Computed values

With one-shot HSE06 on r2SCAN+rVV10 orbitals and geometries, we obtain for a substrate-free Hf₀.₅Zr₀.₅O₂ film 6 cation layers thick, cut parallel to the (101) plane of the tetragonal P42/nmc crystal (indexed on a 3.6 × 3.6 × 5.2 Å cell, Hf and Zr in alternate planes, bare, doped with 1 N for O and 1 F for O per 45 Å² cell, dopants in the middle layers) (remark: not checked against measurements; the doped film is only metastable; the k-mesh can miss a band edge) an ionization potential (IP) at the face with the higher vacuum level of 7.85 eV, an IE (lower-E_vac face) of 7.69 eV, an EA (higher-vacuum-level surface) of 2.31 eV, an electron affinity of the surface with the lower vacuum level of 2.15 eV and a calculated VBM–CBM gap (counting any surface states) of 5.54 eV.
Calculations on antipolar orthorhombic (Pbca) Hf0.5Zr0.5O2 with Gd on 12.5% of the cation sites and compensating vacancies on 3.12% of the O sites (clamped to the polar phase's (001) plane at -2% biaxial strain, in its own lowest orientation, one quasi-random Hf14Zr14Gd4O62 cell) with r2SCAN+rVV10 yield a crystal volume per cation-sublattice site of 34.08 Å3 and a mean of the two in-plane normal stresses (positive in tension) of -1.9 GPa.
With rev-vdW-DF2, we obtain for a single silicon atom adsorbed on a suspended MoSi₂N₄ monolayer an equilibrium charge state at midgap of 0.00 e.
With harmonic transition-state theory on optB88-vdW//rev-vdW-DF2, we obtain for the reaction CH3CH2I* → CH3CHI* + H* on Ru(0001) precovered with 2.5 acac per nm² (1.59 nm² cell, acac: acetylacetonate) (remark: the same calculation in rev-vdW-DF2 missed its lab check on clean surfaces' barriers; the barrier may be too high, as the path starts above the reactants' lowest state) a log10 of the forward rate constant in s⁻¹ at 200 °C of -4.5, a log10 of the forward rate constant in s⁻¹ at 300 °C of -1.6, a log10 of the forward rate constant in s⁻¹ at 400 °C of 0.5, a base-10 logarithm of the per-site reverse rate constant in s⁻¹ at 300 °C and unit coverages of 5.7 and a log₁₀ of the reaction probability per gas-surface collision at 300 °C, without blocking by the layer of -5.1.
Calculations on a Ga atom (with a share of the trapped electrons; neighbours O at 1.87, 1.90 and 1.91 Å; nearest metal Ga at 2.41 Å; 2.29 Å from the defect) at interstitial H (charge -1; as a hydroxyl; nearest metals Ga at 2.3 Å, Zn at 2.5 Å, Ga at 2.7 Å, Zn at 2.8 Å and Ga at 2.9 Å) in amorphous gallium-zinc oxide (2:1 Ga:Zn) with HSE06 ΔSCF on r2SCAN geometries (remark: not checked against measurements; a learned potential made the glass; metals trap two of the electrons; without the cell's charged background, about 0.2 eV higher per unit of positive charge) yield a Ga 2p BE shift vs. mean Ga BE of the defect-free film of -0.71 eV.
With G0W0@ωB97X-D3(BJ)//ωB97X-D3(BJ), we obtain for gaseous WF2Cl4 (name: tetrachlorodifluorotungsten) (remark: not checked against measurements) an ionisation energy of occupied level 7, counted from the highest, degenerate levels grouped of 15.6 eV, an ionisation energy of occupied level 8, counted from the highest, degenerate levels grouped of 15.9 eV, an ionisation energy of occupied level 9, counted from the highest, degenerate levels grouped of 16.0 eV, an ionisation energy of occupied level 10, counted from the highest, degenerate levels grouped of 17.1 eV, an ionisation energy of occupied level 11, counted from the highest, degenerate levels grouped of 18.6 eV and an ionisation energy of occupied level 12, counted from the highest, degenerate levels grouped of 25.5 eV.
With HSE06, we obtain for La on Zn's site in zinc-blende ZnS (F-43m) (remark: this charge state isn't settled) a minimum La–S interatomic distance in charge state +1 of 2.65 Å and an off-center displacement of La (charge state +1) of 0.27 Å.
With TASK on r2SCAN geometries, we obtain for InGaZnO₄:Tl (R3m) at a doping concentration of 7.7×10²⁰ cm⁻³ (6.25% of Zn replaced) (crystalline, Ga and Zn in distinct layers, ordered neutral dopants, lattice constants fixed at pristine r2SCAN values, SOC neglected) (remark: the same calculation in HSE06 missed its lab check; its carriers are neither clearly free nor bound) a calculated E_g(doped) − E_g(undoped), taken between host-like band edges of -0.243 eV.